At the ωB97X-D3(BJ) level, the transition state of the gas-phase ligand metathesis of ReF6 with Al(CH3)2Cl yielding ReClF5 and Al(CH3)2F (doublet path, step 1 of 2) shows a Re-F distance (bond that the reaction breaks) of 1.94 Å, a Re-F Mayer bond order (bond that the reaction breaks) of 0.64, a Al-Cl distance (bond that the reaction breaks) of 2.21 Å, a Al-Cl Mayer bond order (bond that the reaction breaks) of 0.82, a Re-Cl distance (bond that the reaction forms) of 3.01 Å and a Re-Cl Mayer bond order (bond that the reaction forms) of 0.34.